Computed values

amorphous HfO$_2$ on single-layer WSe$_2$, O atom (bonded to 2 Hf at 1.94 to 1.98 Å with an angle of 109°; 3.0 Å from the defect's centre; 1.2 Å into the amorphous HfO2 from the interface) at an O dangling bond (backed by one Hf) with F in place of the O (charge 0; 1.3 Å into the amorphous HfO2 from the interface) in a stack; HSE06 ΔSCF on HSE06+D3(BJ) geometries (remark: atoms' shifts narrowly missed their lab check; one small model of the interface); core-level O 1s binding-energy shift (relative to the mean line inside the amorphous HfO2 without the defect): -0.91 eV
am-InGaZnO$_4$, O atom (neighbours Ga at 1.84 Å (which has 4 O), In at 2.12 Å (5 O), In at 2.16 Å (5 O); 3.27 Å from the defect) at an O vacancy holding one H (charge -1; as H on metal; the missing O was bonded to 3 In and 1 Ga; nearest metals Ga at 1.5 Å, Zn at 1.9 Å, Ga at 2.2 Å, Zn at 3.2 Å and Ga at 3.3 Å); LAK ΔSCF on r2SCAN geometries (remark: not checked against measurements; a learned potential made the glass; metals trap two of the electrons, and in HSE06 such forms are almost never as stable as charge +1; without the cell's charged background, about 0.2 eV higher per unit of positive charge); core-level O 1s binding-energy shift (relative to its element's mean in the defect-free film): -0.05 eV
a-HfO$_2$-coated a-Al$_2$O$_3$, O atom (bonded to 3 Al at 1.74 to 1.85 Å; 2.4 Å from the defect's centre; 3.0 Å into the amorphous Al2O3 from the interface) at an O vacancy (charge 0; 1.9 Å into the amorphous Al2O3 from the interface) in a stack; r2SCAN ΔSCF on HSE06 geometries (remark: atoms' shifts narrowly missed their lab check; one small model of the interface); core-level O 1s binding-energy shift (relative to the same atom without the defect): 0.26 eV
am-In$_2$O$_3$, O atom (neighbours In at 2.04 Å (which has 5 O), In at 2.14 Å (5 O), In at 2.18 Å (5 O), In at 2.19 Å (6 O); 3.24 Å from the defect) at an O vacancy holding one H (charge +1; as H on metal; the missing O was bonded to 3 In; nearest metals In at 2.0 Å, In at 2.2 Å, In at 2.5 Å, In at 3.2 Å and In at 3.7 Å); HSE06 ΔSCF on r2SCAN geometries (remark: not checked against measurements; a learned potential made the glass; without the cell's charged background, about 0.2 eV higher per unit of positive charge); core-level O 1s binding-energy shift (relative to its element's mean in the defect-free film): 0.45 eV